a-HfO2 with an OH site density of 6.7 sites/nm², reaction CHO2* + H2O → HCOOH + OH* at a full inhibitor layer of HCOOH (bound by HCOOH + OH* → CHO2* + H2O; 6.7 per nm²), supercell area of 1.19 nm²
functional: rev-vdW-DF2//r2SCAN+rVV10
remark: r2SCAN+rVV10 missed its lab check on layers' densities and losses; one patch of a glass that a learned potential made
adsorbed-product state energy with respect to the isolated reactants: -0.24 eV
overall reaction energy, separated reactants to separated products: 0.41 eV
desorption energy E_des of the gas-phase product: 0.64 eV

bare TiN(100) surface, reaction ZrCp(NMe2)3 → Zr(NMe2)3* + C5H5* (ZrCp(NMe2)3 = (cyclopentadienyl)tris(dimethylamido)zirconium), A = 1.16 nm², P = 10 Pa
functional: transition-state theory on optB88-vdW//r2SCAN+rVV10
remark: r2SCAN+rVV10 missed its lab check on sticking probabilities; crowded by its periodic images; from a constrained structure, not a true saddle; with estimated vibrations
log10 of the rate constant from the adsorbed state in s⁻¹ at 250 °C: 2.2

pristine W(110), triisobutylaluminium adsorbed on a full inhibitor layer of butanethiol (bound by BuSH → C4H9S* + ½ H2; 6.1 per nm²), A = 1.48 nm², P = 10 Pa
functional: transition-state theory on rev-vdW-DF2//r2SCAN+rVV10
remark: not checked against measurements; with estimated vibrations
lg θeq for molecular adsorption at 250 °C, with no reactions considered: -11.6

a-SiO2 with an OH site density of 4.1 sites/nm², reaction C8H11O2Si* + H2O → C8H12O3Si + H* at a full inhibitor layer of trimethoxy(phenyl)silane (bound by SiPh(OMe)3 + H* → SiC8H11O2* + CH4O; 2.1 per nm²), A = 1.45 nm², P = 10 Pa
functional: transition-state theory on ωB97M-V//r2SCAN+rVV10
remark: r2SCAN+rVV10 missed its lab check on layers' densities and losses; a higher saddle may lie on the way; one patch of a glass that a learned potential made; the slab has a lower form
log10 of the net turnover frequency in s⁻¹ at 150 °C, neglecting competing reactions: -12.3
log10 of the net turnover frequency in s⁻¹ at 250 °C, neglecting competing reactions: -10.0
log10 of the net turnover frequency in s⁻¹ at 350 °C, neglecting competing reactions: -8.4
log10 of the net turnover frequency in s⁻¹ at 450 °C, neglecting competing reactions: -7.2

pristine Ru(0001), reaction Hf(NMe2)4 → Hf(NMe2)3* + NMe2* (Hf(NMe2)4 = tetrakis(dimethylamido)hafnium) at a full inhibitor layer of (dimethylamino)dimethyl(octyl)silane (bound by SiMe2(nOct)(NMe2) → SiC12H28N* + ½ H2; 1.9 per nm²), less one molecule per cell,, supercell area of 1.57 nm²
functional: r2SCAN+rVV10
remark: the reference layer relaxed to a lower form
r‡(Hf–N) for the reacting atoms: 2.68 angstrom
r‡(Hf–Ru) for the reacting atoms: 3.13 angstrom
r‡(N–Ru) for the reacting atoms: 2.51 angstrom